DFT results

4-atom Re cluster on bare β-Mo2N(001), lowest heaped or upright form by PBEsol -> shortest intracluster Re–Re distance 2.31 Å, distance to the nearest surface N atom 2.02 Å, net Bader charge of the cluster -0.50 e, Hirshfeld-partitioned net spin moment on the supported cluster 0.0 Bohr magnetons, metal–support adhesion energy of the whole cluster, with the free cluster held in its adsorbed shape (positive if bound) 14.36 eV
Re_3 cluster on low-cristobalite SiO2(101) with 4.9 single silanol groups per square nanometre, lowest flat-lying form by r2SCAN+rVV10 (remark: may include a change of the surface itself; the flat form isn't level) -> shortest intracluster Re–Re distance 2.21 Å, distance to the nearest surface O atom 2.24 Å, net Bader charge of the cluster 0.16 e, Hirshfeld-partitioned net spin moment on the supported cluster 1.1 Bohr magnetons, metal–support adhesion energy of the whole cluster, with the free cluster held in its adsorbed shape (positive if bound) 2.01 eV
Re_3 cluster supported on bare rutile TiO2(110), lowest heaped or upright form by r2SCAN+rVV10 (remark: depends on the slab's thickness) -> shortest intracluster Re–Re distance 2.28 Å, distance to the nearest surface O atom 2.09 Å, net Bader charge of the cluster 1.23 e, Hirshfeld-partitioned net spin moment on the supported cluster 0.8 Bohr magnetons, metal–support adhesion energy of the whole cluster, with the free cluster held in its adsorbed shape (positive if bound) 7.69 eV
Re_6 cluster supported on a MoTe2 monolayer, lowest flat-lying form by r2SCAN+rVV10 -> shortest intracluster Re–Re distance 2.24 Å, distance to the nearest surface Te atom 2.60 Å, net Bader charge of the cluster 0.32 e, Hirshfeld-partitioned net spin moment on the supported cluster 2.7 Bohr magnetons, metal–support adhesion energy of the whole cluster, with the free cluster held in its adsorbed shape (positive if bound) 5.27 eV
a 3-atom Re cluster on Si(100)-(2×1), with one H on each dimer atom, lowest form found, including any reaction with the surface by r2SCAN+rVV10 (remark: may include a change of the surface itself; an atom lies within the surface; it reacts with the surface, and a lower structure may well be missing) -> shortest intracluster Re–Re distance 2.91 Å, distance to the nearest surface H atom 1.69 Å, Hirshfeld-partitioned net spin moment on the supported cluster 0.6 Bohr magnetons, metal–support adhesion energy of the whole cluster, with the free cluster held in its adsorbed shape (positive if bound) 14.27 eV